KPbScBr6 (space group P-31c) was studied in r2SCAN+rVV10, where its energy offset between the first and second valence bands equals 0.00 eV.
Within r2SCAN, monoclinic Ba3CaLa2Cu6O13 (space group Cm, no. 8) is found to have a K_0 of 103 GPa.